CoNiGeSi in P21, -3% (010) biaxial strain; MACE-MPA-0 (machine-learned potential); E_strain: 18.74 meV atom⁻¹; average in-plane normal stress (+ tensile, − compressive): -8.727 GPa
TiCrC2 in R-3m, uniaxial strain ε = +2% along [11-20]; MACE-MPA-0 (machine-learned potential); E_strain: 3.891 meV atom⁻¹; uniaxial tensile stress (negative in compression): 6.963 GPa
W3GeSi5 in Fmm2, uniaxial strain ε = -1% along [001]; r2SCAN meta-GGA; E_strain: 2.304 meV atom⁻¹; uniaxial tensile stress (negative in compression): -5.400 GPa
ordered CdS0.75Te0.25 in P3m1, -2.4% (0001) biaxial strain; PET-MAD-S 1.6 (machine-learned potential); E_strain: 8.498 meV atom⁻¹; average in-plane normal stress (+ tensile, − compressive): -2.090 GPa
ordered Sn0.8Ge0.2S0.6Te0.4 in R3m, +0.5% (0001) biaxial strain; PET-OMAD-S (machine-learned potential); E_strain: 0.203 meV atom⁻¹; average in-plane normal stress (+ tensile, − compressive): 0.244 GPa
niggliite (PtSn), ε = +2% along [11-20], all other strain components zero; r2SCAN meta-GGA (remark: doubtful: it includes the strain energy of another functional's geometry); E_strain: 14.26 meV atom⁻¹
IrO2 in Pa-3, +2% (111) biaxial strain; DFT (PBEsol); E_strain: 13.93 meV atom⁻¹; average in-plane normal stress (+ tensile, − compressive): 11.15 GPa
rock-salt LaP in Fm-3m, -1.2% biaxial strain in the (001) plane; PET-OMat-S (machine-learned potential); E_strain: 4.478 meV atom⁻¹; average in-plane normal stress (+ tensile, − compressive): -2.204 GPa
NbMoTe4, sheet, +4% biaxial strain in its plane; DFT (PBEsol) (remark: doubtful); E_strain: 26.86 meV atom⁻¹
NbWMo2S8 in Cm, uniaxial strain ε = +2.4% along [010]; PBE+D3(BJ); E_strain: 5.642 meV atom⁻¹; uniaxial tensile stress (negative in compression): 4.544 GPa
Si2VMo2N5 in R3m, +0.75% uniaxial strain along [0001]; PET-OMAD-S (machine-learned potential); E_strain: 0.660 meV atom⁻¹; uniaxial tensile stress (negative in compression): 3.307 GPa
ordered Ba0.5Ca0.5TiO3 in P4/mmm, +3% (001) biaxial strain; CHGNet 0.3.0+D3(BJ) (machine-learned potential); E_strain: 20.79 meV atom⁻¹; average in-plane normal stress (+ tensile, − compressive): 8.941 GPa
ZB GaAs, +2.4% (110) biaxial strain; r2SCAN meta-GGA; E_strain: 12.88 meV atom⁻¹; average in-plane normal stress (+ tensile, − compressive): 3.637 GPa
MgPb2Se2Te in Imm2, +0.75% (010) biaxial strain; DFT (PBEsol); E_strain: 1.319 meV atom⁻¹; average in-plane normal stress (+ tensile, − compressive): 1.026 GPa
ordered Si0.5Ge0.5 in P3m1, under biaxial strain of +3% in the (11-20) plane, other dimensions fixed; Tersoff (force field); E_strain: 23.72 meV atom⁻¹; average in-plane normal stress (+ tensile, − compressive): 5.572 GPa
In2O3 in Pbca, +3% biaxial strain in the (001) plane, other dimensions held; PET-MAD-S 1.6 (machine-learned potential); E_strain: 24.98 meV atom⁻¹; average in-plane normal stress (+ tensile, − compressive): 9.854 GPa
Hf2ZrAl in Pmm2, -1.6% biaxial strain in the (010) plane; PET-MAD-S 1.6 (machine-learned potential); E_strain: 6.674 meV atom⁻¹; average in-plane normal stress (+ tensile, − compressive): -3.264 GPa
10H-SiC in P3m1, uniaxial strain ε = +1% along [1-100]; GFN1-xTB (tight binding); E_strain: 1.229 meV atom⁻¹; uniaxial tensile stress (negative in compression): 3.487 GPa
V2O5 in P-1, +2% (100) biaxial strain; PBE+D3(BJ); E_strain: 7.581 meV atom⁻¹; average in-plane normal stress (+ tensile, − compressive): 4.778 GPa
CoAl3 in P4/mmm, +2.4% (001) biaxial strain; r2SCAN meta-GGA (remark: doubtful); E_strain: 10.95 meV atom⁻¹
lonsdaleite Si, +2.4% (0001) biaxial strain; r2SCAN meta-GGA; E_strain: 16.66 meV atom⁻¹; average in-plane normal stress (+ tensile, − compressive): 5.298 GPa
WCrO6 in P21, shear strain of +5.4% between the [001] and [100] directions; DFT (PBEsol); E_strain: 6.429 meV atom⁻¹; stress in shear: 2.929 GPa
MoTe2, freestanding sheet, in-plane uniaxial ε = +1%, ⊥ shortest lattice translation; DFT (PBE); E_strain: 1.044 meV atom⁻¹; uniaxial membrane stress (negative in compression): 0.694 N/m
cubic SrTiO3 in Pm-3m, +1.6% (001) biaxial strain; SevenNet-l3i5 (machine-learned potential); E_strain: 6.300 meV atom⁻¹; average in-plane normal stress (+ tensile, − compressive): 5.013 GPa
TaTiWMo in Pmmn, ε = +3% along [100], all other strain components zero; MACE-MPA-0 (machine-learned potential); E_strain: 15.39 meV atom⁻¹; uniaxial tensile stress (negative in compression): 9.678 GPa
Sn3SSe5 in P3m1, +2% biaxial strain in the (0001) plane; SevenNet-0+D3(BJ) (machine-learned potential); E_strain: 5.656 meV atom⁻¹; average in-plane normal stress (+ tensile, − compressive): 1.831 GPa
Co5Cu3 in P-6m2, -1.2% (0001) biaxial strain; EAM (force field); E_strain: 3.453 meV atom⁻¹; average in-plane normal stress (+ tensile, − compressive): -4.191 GPa
Na6PBi in P-6m2, +2.25% (0001) biaxial strain; PET-OMAD-S (machine-learned potential); E_strain: 4.507 meV atom⁻¹; average in-plane normal stress (+ tensile, − compressive): 1.135 GPa
ordered In0.25Al0.75P0.5As0.5 in Pm, +2.4% (001) biaxial strain; SevenNet-0 (machine-learned potential); E_strain: 10.87 meV atom⁻¹; average in-plane normal stress (+ tensile, − compressive): 3.022 GPa
cubic double perovskite Cs2InSbBr6, -3% (111) biaxial strain; DFT (PBEsol); E_strain: 3.577 meV atom⁻¹; average in-plane normal stress (+ tensile, − compressive): -0.477 GPa
Mn2Pt3Ni3 in P4mm, +3% uniaxial strain along [100]; MACE-MPA-0 (machine-learned potential); E_strain: 6.952 meV atom⁻¹; uniaxial tensile stress (negative in compression): 5.571 GPa
orthorhombic SrF2, shear strain of +3.6% between the [001] and [010] directions; revPBE+D3(BJ); E_strain: 0.619 meV atom⁻¹; stress in shear: 0.371 GPa